When RuSb$_4$ (space group C2/m) is calculated with r2SCAN, the mass per unit volume is 7.35 g/cm^3, the signed distance to the hull of all other phases (positive above) is 57 meV atom⁻¹, the cohesive energy (E$_{coh}$) is 3.41 eV per atom and the density of states at the Fermi energy is 0.07 per eV per atom.
We ran r2SCAN on NbCoSn (space group F$\bar{4}$3m) and found that its mass per unit volume is 8.62 g/cm^3, its signed distance to the hull of all other phases (positive above) is -157 meV atom⁻¹ and its cohesive energy (E$_{coh}$) is 5.11 eV per atom. Measurements on it find a density of 8.54 g/cm³ (MgAgAs type, X-ray density).